Calculated properties

According to r2SCAN+rVV10, Ru(EtCp)2 adsorbed on hydroxylated monoclinic HfO2(-111), with 2.3 terminal OH and 2.3 bridging OH per nm² (coverage 0.76 per nm², intact) (remark: not checked against measurements) has an E_ads (negative for stable adsorption) of -1.14 eV.
At the rev-vdW-DF2//r2SCAN+rVV10 level, TaCl₅ on hydroxylated monoclinic ZrO₂(-111) with 4.5 bridging OH per nm² (coverage 0.75 per nm², intact) (remark: not checked against measurements; a bond of the surface opens) shows an E_ads (negative for stable adsorption) of -2.48 eV.
At the rev-vdW-DF2 level, Mo(C6H6)2 adsorbed on Mo(110) precovered with 11.4 H per nm² (1.75 nm² cell) (remark: this method missed its lab check on clean surfaces) shows an adsorption energy (negative values indicate binding) of -1.68 eV and a change in adsorption energy relative to the clean surface (positive = weaker binding) of 0.35 eV.
At the RPBE-D3//r2SCAN+rVV10 level, SiCl₄ adsorbed on InP(100)-(2×2), ending in P dimers with one H each (coverage 0.72 per nm², intact) (remark: not checked against measurements; at best metastable, as a reacted form is lower in r2SCAN+rVV10) shows an E_ads (negative for stable adsorption) of -0.47 eV.